{"formula": "Bi12WMo3Te2O36", "sg": "P1, no. 1", "xc": "DFT-r2SCAN", "B0 [GPa]": 56}
{"formula": "Li2NiGe3O8", "sg": "P4332", "xc": "r2SCAN+U", "B0 [GPa]": 148}
{"formula": "KBaHfNbO6", "sg": "F-43m", "xc": "DFT-r2SCAN", "B0 [GPa]": 181}
{"formula": "BeCo2O4", "sg": "P63mc, no. 186", "xc": "r2SCAN+U+rVV10", "B0 [GPa]": 253}
{"formula": "Ti2Ta", "sg": "P6/mmm, no. 191", "xc": "DFT-r2SCAN", "B0 [GPa]": 137}
{"formula": "Zr3BeB5", "sg": "P-6m2, no. 187", "xc": "DFT-r2SCAN", "B0 [GPa]": 221}
{"formula": "ZrTiTe4", "sg": "P2/m, no. 10", "xc": "r2SCAN+rVV10", "B0 [GPa]": 29}
{"formula": "NbNOF6", "sg": "P-1, no. 2", "xc": "r2SCAN+rVV10", "B0 [GPa]": 25}
{"formula": "Ta4Fe5Sb4", "sg": "P-43m, no. 215", "xc": "DFT-r2SCAN", "B0 [GPa]": 189}
{"formula": "La2BeGeO6", "sg": "C2, no. 5", "xc": "DFT-r2SCAN", "B0 [GPa]": 132}
{"formula": "Li2Ca(O2)2", "sg": "C2/m", "xc": "r2SCAN+rVV10", "B0 [GPa]": 90}
{"formula": "CrRu3B8", "sg": "Pmm2, no. 25", "xc": "DFT-PBEsol", "B0 [GPa]": 302}